With r2SCAN, we obtain for orthorhombic Ti3S4 (Cmmm, no. 65) a formation energy per atom of -1.59 eV atom⁻¹.
With r2SCAN+rVV10, we obtain for orthorhombic K3WO(SH)S3 (Pmn21, no. 31) a bulk modulus B of 22 GPa.
Calculations on monoclinic Cs2Li2ThTe4 (C2/m, no. 12) with r2SCAN+rVV10 yield a valence-band separation Ev1 − Ev2 of 0.01 eV.
Calculations on orthorhombic AgPtAsS2 (Cmc21, no. 36) with r2SCAN yield a valence-band separation Ev1 − Ev2 of 0.49 eV.
Calculations on cubic Au4Sn3 (I-43d, no. 220) with r2SCAN yield a C11 of 90.4 GPa, a C12 of 86.3 GPa and a C44 of 12.6 GPa.
Calculations on ScMg2Ga (P4/mmm) with r2SCAN yield a mean Sc Bader volume of 14.1 Å³, a mean Mg Bader volume of 11.1 Å³ and a mean Ga Bader volume of 38.9 Å³.
Calculations on monoclinic Ca2Mg5Si8O22(OH)2 (C2/m, no. 12) with r2SCAN yield a main component Vzz of the EFG tensor at Ca of 4.40 ×10²¹ V/m², a calcium electric field gradient (EFG) asymmetry parameter of 0.97, a magnitude of CQ(Ca) of 4.34 MHz, a highest zero-field quadrupole resonance frequency of the Ca nuclei of 0.835 MHz, a main component Vzz of the EFG tensor at H of 4.58 ×10²¹ V/m² and a hydrogen electric field gradient (EFG) asymmetry parameter of 0.00.
With HSE06, we obtain for monoclinic Ti3NSe3 (P21/m, no. 11) a computed band gap of 0.00 eV.
Calculations on orthorhombic TlNbTeO6 (Ima2, no. 46) with r2SCAN yield an atomic volume of 15.3 A^3/atom.
Calculations on Hf2WO4(PO4)2 (Pbcn) with r2SCAN yield a closest P–O contact distance of 1.52 Å, a closest W–O contact distance of 1.77 Å and a closest Hf–O contact distance of 2.01 Å.
With HSE06, we obtain for monoclinic Ba6AsP2O (P21/c, no. 14) a computed band gap of 0.00 eV.
With r2SCAN+rVV10 shifted to the HSE06 gap, we obtain for (C10H10N2)(C4O4) (P-1) a refractive index n (λ → ∞) of 1.84, an ε∞ of 3.38, an index of refraction at 589 nm of 1.89, a birefringence in the long-wavelength limit of 0.562, a birefringence at 589 nm of 0.628 and a constringence of 20.
With r2SCAN+U, we obtain for monoclinic Cs3NpO2Cl4 (C2/c, no. 15) a net magnetic moment μ of 0.20 Bohr magnetons per atom.
With r2SCAN+rVV10 shifted to the HSE06 gap, we obtain for K3Pm2DyS6 (C2/m) a refractive index n (λ → ∞) of 2.17, an ε∞ of 4.70, an index of refraction at 589 nm of 2.27, a birefringence in the long-wavelength limit of 0.114, a birefringence at 589 nm of 0.144 and a constringence of 14.
With r2SCAN, we obtain for hexagonal ErAgGe (P-62m, no. 189) a 5d-projected electron count per Er site in the occupied bands of 2.1, an occupied Er 5d band center relative to the Fermi level of -2.80 eV, a 4d-projected electron count per Ag site in the occupied bands of 9.7, an occupied Ag 4d band center relative to the Fermi level of -5.45 eV, a 4s-projected electron count per Ge site in the occupied bands of 1.4 and an occupied Ge 4s band center relative to the Fermi level of -9.00 eV.
Calculations on tetragonal La6FeCoIn2 (I4mm, no. 107) with r2SCAN yield a closest La–Fe contact distance of 2.35 Å, a closest La–Co contact distance of 2.60 Å and a closest La–In contact distance of 3.71 Å.